Computed values

According to sX-LDA, the Bi(Ge) defect in SrSnGeO5 (space group C2/c) (on 1 of 4 sublattice sites) has a calculated gap between the highest occupied and lowest unoccupied levels of 1.179 eV, a net spin magnetic moment per cell of 1 μB and a largest atomic spin magnetic moment of 0.292 μB.

At the rMS-RPBEl level, In3Ga2AlSb6 (space group P2) shows a calculated gap between the highest occupied and lowest unoccupied levels of 0.047 eV.

At the DFT-HSE06 level, the Ru(Bi) defect in Bi2Si3O9 (space group P6_3/m) (on 1 of 4 sublattice sites) shows a calculated gap between the highest occupied and lowest unoccupied levels of 2.401 eV, a net spin magnetic moment per cell of 1 μB and a largest atomic spin magnetic moment of 0.863 μB.

At the DFT-HSE06 level, the As(Si) defect (site 6 of 11) in SnSi11 (space group Pm) (on 1 of 22 sublattice sites) shows a calculated gap between the highest occupied and lowest unoccupied levels of 0.000 eV.

At the DFT-HSE06 level, the Nb(Sn) defect in wurtzite-stannite Cu2ZnSnS4 (on 1 of 4 sublattice sites) shows a calculated gap between the highest occupied and lowest unoccupied levels of 1.058 eV, a net spin magnetic moment per cell of 1 μB and a largest atomic spin magnetic moment of 0.675 μB.

At the DFT-HSE06 level, the neutral V(As) defect (next to 1 Al and 3 Ga) in ordered Ga0.375Al0.625P0.5As0.5 (space group R3m) (48-atom host supercell) shows a calculated gap between the highest occupied and lowest unoccupied levels of 0.000 eV.

At the DFT-HSE06 level, the Si(B) defect in In4GaBAs6 (space group P1) (on 1 of 4 sublattice sites) shows a calculated gap between the highest occupied and lowest unoccupied levels of 0.000 eV.

At the AM05 level, the Se(Sb) defect (site 4 of 5) in In7PAsSb5 (space group P1) (on 1 of 10 sublattice sites) shows a calculated gap between the highest occupied and lowest unoccupied levels of 0.000 eV.